Formula & Space group & Case & Functional & Result & experiment \\
\hline
SnGe$_{2}$SiO$_{8}$ & No. 44 & biaxial ε$_{∥}$ = +3%, (100) plane & DFT (PBEsol) & a 6.192 Å; cell parameter along the b axis 6.562 Å; c-axis length 6.030 Å; theoretical density 5.694 g cm⁻³; avg. NN distance r$_{NN}$ 1.872 Å; minimum first-shell distance around Si 1.828 Å & - \\
Y$_{3}$TiO$_{6}$ & No. 189 & - & DFT (r2SCAN) & a 6.829 Å; c-axis length 4.236 Å; theoretical density 3.985 g cm⁻³; avg. NN distance r$_{NN}$ 2.063 Å; minimum first-shell distance around Ti 1.893 Å; maximum distance from Ti to its first-shell neighbors 2.118 Å & - \\
Sr$_{2}$TiN$_{2}$F$_{2}$ & No. 139 & under 10 GPa pressure & DFT (PBEsol) & a 3.940 Å; c-axis length 12.13 Å; theoretical density 5.098 g cm⁻³; avg. NN distance r$_{NN}$ 2.132 Å; mean first-shell distance ⟨R⟩ for the F site 2.111 Å & - \\
FeMnPtNi & No. 47 & - & DFT (PBEsol) & a 3.639 Å; cell parameter along the b axis 3.662 Å; c-axis length 3.679 Å; theoretical density 12.35 g cm⁻³; avg. NN distance r$_{NN}$ 2.581 Å; minimum first-shell distance around Ni 2.581 Å & - \\
HfSnS$_{2}$Se$_{2}$ & No. 8 & biaxial ε$_{∥}$ = +2.4%, (001) plane & DFT (PBEsol) & a 13.12 Å; cell parameter along the b axis 7.659 Å; c-axis length 7.318 Å; theoretical density 5.710 g cm⁻³; avg. NN distance r$_{NN}$ 2.588 Å; minimum first-shell distance around S 2.485 Å & - \\
Cs$_{2}$LiCrF$_{6}$ & No. 164 & - & PBE+U & a 6.361 Å; c-axis length 5.194 Å & a = 6.248, c = 5.106 Å (2L elpasolite, Cs2LiGaF6 type) \\
In2Ga4ScAlSe12 & P1 & -0.75% biaxial strain in the (010) plane & DFT (PBEsol) & a 7.728 Å; cell parameter along the b axis 8.547 Å; c-axis length 8.428 Å; theoretical density 5.414 g cm⁻³; avg. NN distance r$_{NN}$ 2.496 Å; minimum first-shell distance around Ga 2.419 Å & - \\
Hf$_{2}$Ta$_{3}$C$_{5}$ & No. 12 & -1% [010] uniaxial strain & DFT (PBE) & a 10.16 Å; cell parameter along the b axis 4.505 Å; c-axis length 7.179 Å; theoretical density 13.71 g cm⁻³; avg. NN distance r$_{NN}$ 2.247 Å; minimum first-shell distance around Hf 2.253 Å & - \\
Zr$_{2}$TiNiSi$_{4}$ & No. 6 & biaxial ε$_{∥}$ = -3%, (100) plane & DFT (PBE) & a 5.340 Å; cell parameter along the b axis 3.644 Å; c-axis length 6.263 Å; theoretical density 5.493 g cm⁻³; avg. NN distance r$_{NN}$ 2.498 Å; minimum first-shell distance around Ni 2.424 Å & - \\
CoNiCuAl & No. 119 & - & DFT (PBEsol) & a 3.602 Å; c-axis length 6.915 Å; theoretical density 7.704 g cm⁻³; avg. NN distance r$_{NN}$ 2.496 Å & - \\
Cd$_{3}$ZnSe$_{4}$ & No. 156 & - & DFT (PBEsol) & a 4.207 Å; c-axis length 13.87 Å; theoretical density 5.614 g cm⁻³; avg. NN distance r$_{NN}$ 2.558 Å; minimum first-shell distance around Cd 2.607 Å; maximum distance from Cd to its first-shell neighbors 2.630 Å & - \\
Lu$_{2}$Ni$_{2}$In & No. 127 & - & DFT (PBE) & a 7.354 Å; c-axis length 3.486 Å & - \\
Ti$_{4}$Co$_{7}$Ge$_{6}$ & No. 229 & under 3 GPa pressure & DFT (PBE) & a 7.616 Å; theoretical density 7.818 g cm⁻³; avg. NN distance r$_{NN}$ 2.453 Å; minimum first-shell distance around Co 2.379 Å; maximum distance from Co to its first-shell neighbors 2.381 Å; relative volume variation -1.644 % & - \\
Pt$_{3}$Ta$_{2}$Se$_{8}$ & No. 55 & biaxial ε$_{∥}$ = -2%, (001) plane & DFT (PBEsol) & a 10.63 Å; cell parameter along the b axis 14.73 Å; c-axis length 3.573 Å; theoretical density 9.369 g cm⁻³; avg. NN distance r$_{NN}$ 2.471 Å; minimum first-shell distance around Pt 2.416 Å & - \\
PtNiGeSi & No. 6 & biaxial ε$_{∥}$ = +2%, (100) plane & DFT (PBEsol) & a 5.328 Å; cell parameter along the b axis 3.564 Å; c-axis length 6.031 Å; theoretical density 10.28 g cm⁻³; avg. NN distance r$_{NN}$ 2.366 Å; minimum first-shell distance around Ge 2.392 Å & - \\
BaCeO$_{2}$F$_{2}$ & No. 160 & - & DFT (PBE) & a 4.107 Å; c-axis length 20.86 Å; theoretical density 5.680 g cm⁻³; avg. NN distance r$_{NN}$ 2.356 Å; minimum first-shell distance around O 2.059 Å; maximum distance from O to its first-shell neighbors 2.916 Å & - \\